{"compound": "monoclinic RhGeSb", "space_group": "P21/c", "method": "r2SCAN meta-GGA", "unscreened plasma energy of free electrons [eV]": 3.83, "least unscreened plasma energy over polarisations [eV]": 3.09, "lowest plasmon [eV]": 17.25, "sunlight absorbed by an opaque piece [%]": 45, "daylight through a 10 nm film [%]": 25, "width of hyperbolic range [eV]": 0.00}
{"compound": "rhombohedral Sc3Fe7Ga2", "space_group": "R-3m", "method": "r2SCAN meta-GGA", "mean Bader charge (Sc) [e]": 1.50, "mean Bader charge (Fe) [e]": -0.50, "mean Bader charge (Ga) [e]": -0.48}
{"compound": "Ba2Au4GeSb3", "space_group": "P-4m2", "method": "r²SCAN+rVV10", "electrons per atom (filled shells, Ge 4p)": 3.0, "band centre from the Fermi level (filled shells, Ge 4p) [eV]": -2.98, "electrons per atom (filled shells, Sb 5s)": 1.8, "band centre from the Fermi level (filled shells, Sb 5s) [eV]": -9.69, "electrons per atom (filled shells, Sb 5p)": 3.9, "band centre from the Fermi level (filled shells, Sb 5p) [eV]": -3.37}
{"compound": "rhombohedral RbCd4P3", "space_group": "R-3m", "method": "r²SCAN+rVV10", "distance to the next valence band [eV]": 0.00}
{"compound": "monoclinic Rb6GaAs3", "space_group": "P21/m", "method": "r²SCAN+rVV10", "mean Bader basin volume (Rb) [Å³]": 29.3, "mean Bader basin volume (Ga) [Å³]": 21.8, "mean Bader basin volume (As) [Å³]": 46.6}
{"compound": "tetragonal InGeMoO6", "space_group": "P42nm", "method": "r²SCAN+U", "gap slope with pressure [meV/GPa]": 2.7, "computed gap slope with log volume [eV]": -0.62, "computed least direct gap slope with log volume [eV]": -0.61, "log moment slope with log volume": 0.52, "hydrostatic bulk modulus [GPa]": 230}
{"compound": "tetragonal MnPt5Ga", "space_group": "P4/mmm", "method": "r2SCAN meta-GGA", "bulk modulus [GPa]": 196}
{"compound": "triclinic C13H8AgF3N4O3S2", "space_group": "P-1", "method": "r²SCAN+rVV10", "mean Bader charge (F) [e]": -0.68}